RbBr(110) (Pm-3m, No. 221), film thickness 11.2 Å / LDA / IP: 5.44 eV